Computed values

| Formula | System | Functional | Remark | Ga-69 isotropic HFCC [MHz] | ⁶⁹Ga principal hyperfine coupling (smallest in magnitude) [MHz] | ⁶⁹Ga hyperfine principal value (intermediate in magnitude) [MHz] | Principal value of A(⁶⁹Ga) with the largest magnitude [MHz] |
|---|---|---|---|---|---|---|---|
| a-Ga₂O₃ | Ga atom (neighbours O at 1.88, 1.88, 1.91, 2.02 and 2.12 Å; nearest metal Ga at 2.98 Å; 2.51 Å from the defect) at interstitial H (charge 0; as H on metal; nearest metals Ga at 1.8 Å, Ga at 2.5 Å, Ga at 2.5 Å, Ga at 2.8 Å and Ga at 3.0 Å) | HSE06 on r²SCAN geometries | a learned potential made the glass; this method's Ga and In couplings were 30 to 70% too small in two measured radicals; the isotropic part lacks core polarization; this form is never the stable one in HSE06 | -35.0 | -34.0 | -35.1 | -35.7 |